Simulation summary

Si dangling bond with three N back-bonds where As replaces the Si, near the Si3N4/Al0.25Ga0.75N interface on the polar faces, N-face (000-1) Al0.25Ga0.75N/a-Si3N4 interface 2, 1.0 Å into the Si3N4 by HSE06 hybrid DFT (remark: one site in one model; this method missed its lab check) => A_iso(75As) of the atom with the highest spin population, q = -1 -9.3 MHz
a Si dangling bond (backed by three N) with As in place of the Si near the interface of Si3N4 on the polar faces of GaN, 5.1 Å into the amorphous Si3N4 from interface 2, the N face, (000-1), of GaN against Si3N4 by HSE06 hybrid DFT (remark: one site in one model; this method missed its lab check) => A_iso(75As) of the atom with the highest spin population, q = -1 -10.5 MHz